| compound | method | remark | result |
|---|---|---|---|
| LuMg (100) (Pm$\bar{3}$m)/Ba$_2$SnO$_4$ (001) (I4/mmm) | r²SCAN+rVV10 | this method failed a lab check: work of separation | ideal work of separation (W$_{sep}$) 1.32 J/m² |
| Cu$_2$SiS$_3$ (010) (Cc)/ErNiSb (110) (F$\bar{4}$3m) | r²SCAN+rVV10 | - | ideal work of separation (W$_{sep}$) 1.23 J/m²; d$_{min}$ (film–substrate) 2.17 Å; interface dipole Δ 1.33 eV |